At the rev-vdW-DF2 level, substitutional H on one Al site 4.0 Å below the Al-terminated Al3Ti(110) surface (H sits at the side of the vacancy, whose formation is included) shows a height of the hydrogen atom over the uppermost atoms of the pristine surface of -3.16 Å, a H displacement from the ideal lattice site of 1.22 Å, a d_min(H–Ti) of 1.94 Å, a d_min(H–Al) of 2.09 Å, a net charge on hydrogen (Bader partitioning) of -0.65 e and a largest atomic displacement in the host lattice of 0.17 Å.
At the rev-vdW-DF2 level, H adsorbed on Al-terminated NiAl(100) (1.5 H atoms/nm², most stable site) shows a height of the hydrogen atom over the uppermost atoms of the pristine surface of 1.82 Å, a d_min(H–Al) of 1.61 Å and a net charge on hydrogen (Bader partitioning) of -0.71 e.